Computed values

At the r2SCAN level, La$_4$InGa (space group C2/m, monoclinic) shows a C$_{11}$ of 54.9 GPa, a C$_{12}$ of 22.5 GPa, a C$_{13}$ of 22.8 GPa, a C$_{22}$ of 71.9 GPa, a C$_{23}$ of 30.7 GPa and a C$_{33}$ of 79.4 GPa.
According to r2SCAN, Y$_2$PdGa$_2$ (space group C2/m, monoclinic) has a per-atom electron population of the occupied Y(4d) states of 1.9, a mean energy of the filled yttrium 4d states measured from the Fermi level of -1.95 eV, a per-atom electron population of the occupied Pd(4d) states of 9.2, a mean energy of the filled palladium 4d states measured from the Fermi level of -3.36 eV, a per-atom electron population of the occupied Ga(4s) states of 1.1 and a mean energy of the filled gallium 4s states measured from the Fermi level of -6.35 eV.
According to r2SCAN+rVV10, CsKAl$_2$Cl$_8$ (space group R$\bar{3}$, rhombohedral) has a m$_e$* of 0.45 mₑ.
At the r2SCAN level, TiNb$_3$Sn$_2$B$_2$ (space group P3m1, trigonal) shows an electronic density of states N(E$_F$) with SO coupling of 0.48 per eV per atom.
At the r2SCAN level, KVO$_2$(SO$_4$) (space group P2$_1$2$_1$2$_1$, orthorhombic) shows a b-axis hole mass m$_h$,b of 23 mₑ and a m*$_h$,∥c of 38 mₑ.
According to r2SCAN+rVV10, C$_8$H$_8$CuN$_{14}$O$_4$ (space group P2$_1$/c, monoclinic) has a closest Cu–N contact distance of 1.97 angstrom.
At the r2SCAN level, Ti2RuGa2 (space group P4/mbm) shows a ħω_p of 1.17 eV, a r.m.s. Fermi speed of 2.30 ×10⁵ m/s, a product of electrical resistivity ρ and carrier mean free path λ of 87.8 ×10⁻¹⁶ Ω m², a min. plasma freq. of 1.02 eV, a max. plasma freq. of 1.44 eV and a resistivity scaling figure of merit ρλ for the best axis of 59.6 ×10⁻¹⁶ Ω m².
At the r2SCAN level, Sm3NiAlS7 (space group P63) (remark: 4f levels left out; 4f moments left out) shows a pressure derivative of the band gap of -24.9 meV/GPa, a calculated band-gap deformation potential dE_g/d ln V of 1.65 eV, a calculated rate of change of the minimum vertical gap with the natural logarithm of volume of 1.23 eV, a log-log slope of magnetic moment versus volume of 0.10 and a bulk modulus B of 66.4 GPa.
According to r2SCAN, DyCoSi$_2$ (space group Cmcm, orthorhombic) has an E$_{form}$ of -0.76 eV atom⁻¹.
At the r2SCAN level, Co4Al13 (space group C2/m) shows a reflectance at a wavelength of 450 nm of 51 %, a reflectance at a wavelength of 550 nm of 52 %, a reflectance at a wavelength of 633 nm of 51 % and a reflectance at a wavelength of 650 nm of 50 %.
According to r2SCAN, AgAuTeS$_3$ (space group P2$_1$/m, monoclinic) has a C$_{11}$ of 29.4 GPa, a C$_{12}$ of 25.0 GPa, a C$_{13}$ of 26.9 GPa, a C$_{22}$ of 64.0 GPa, a C$_{23}$ of 29.8 GPa and a C$_{33}$ of 106 GPa.
According to r2SCAN shifted to the HSE06 gap, Ra$_3$Cu$_2$H$_8$ (space group R$\bar{3}$m, rhombohedral) has an ordinary refractive index at 589 nm of 2.39 and a refractive index n in the crystallographic c direction at λ = 589 nm of 2.41.
At the r2SCAN level, LiCa2Al (space group Fm-3m) shows an interband imaginary permittivity ε″ at 3 eV of 7.7 and an interband imaginary permittivity ε″ at 5 eV of 2.3.
According to r2SCAN, Yb$_2$RhRuO$_6$ (space group C2/m, monoclinic) has a Bader volume averaged over Yb sites of 13.0 Å^3, a Bader volume averaged over Rh sites of 11.7 Å^3, a Bader volume averaged over Ru sites of 10.9 Å^3 and a Bader volume averaged over O sites of 11.1 Å^3.
At the r2SCAN level, EuRu2P2 (space group I4/mmm) shows a closest Ru–P contact distance of 2.31 angstrom and a closest Eu–P contact distance of 3.24 angstrom.
At the r2SCAN+rVV10 level, K$_3$USn$_2$Se$_6$ (space group C2/m, monoclinic) shows an E$_{hull}$ of 0.0 meV/atom, an E$_{coh}$ per atom of 3.85 eV atom⁻¹, a volumetric mass density of 4.97 g/cm^3 and a ΔE$_f$ with SOC of -1.190 eV atom⁻¹.